Computed values

crystal, system, functional, ⁶⁹Ga quadrupole coupling constant [MHz], Voronoi spin population of the atom [electrons]
GaN (gallium nitride), "rhenium-for-gallium substitution, charge +3, spin 1/2, about Cs symmetry, nucleus: Ga with 4 N at 1.91 to 2.08 Å, 3.25 Å from the atom with the most spin, mean of 2 alike", DD-PBE0 on HSE06 geometries, 43.0, 0.012
β-Ga2O3, "rhenium-for-gallium substitution, charge +1, spin 3/2, on the Ga site with 6 O at a mean 2.00 Å, about Cs symmetry, nucleus: Ga with 4 O at 1.82 to 1.89 Å, 3.37 Å from the atom with the most spin", DD-PBE0 on HSE06 geometries, 20.2, 0.005